Simulation summary

DFT-HSE06 predicts that the (Be(Ga)–H(i)) defect complex in gallium arsenide (GaAs) (ground-state structure at each charge state q) has a ΔEf (q = 0) at a hydrostatic volume change ΔV/V0 = -1.5% of -10 meV, a ΔEf (q = 0) at a hydrostatic volume change ΔV/V0 = +1.5% of 8 meV, a strain-induced change in formation energy of the defect in charge state 0, most favourable orientation, (001) biaxial strain of -2% of -28 meV, a strain-induced change in formation energy of the defect in charge state 0, most favourable orientation, (001) biaxial strain of +2% of 3 meV, a formation energy at -1% strain under [110] uniaxial stress relative to the unstrained crystal, charge state 0, energetically most favourable orientation of -17 meV and a formation energy at +1% strain under [110] uniaxial stress relative to the unstrained crystal, charge state 0, energetically most favourable orientation of -13 meV.